* Cr2Ni3Rh3 in Pmmm, #47: r2SCAN resistivity times mean free path along worst axis 11.4 ×10⁻¹⁶ Ω m², spin polarisation of current 40 %
* Ba2In2Bi2Sb in C2/m, #12: r²SCAN+rVV10 electrons per atom (filled shells, Ba 5p) 6.0, band centre from the Fermi level (filled shells, Ba 5p) -13.95 eV, electrons per atom (filled shells, In 5s) 1.3, band centre from the Fermi level (filled shells, In 5s) -5.04 eV, electrons per atom (filled shells, In 5p) 1.9, electrons per atom (filled shells, Bi 6s) 1.8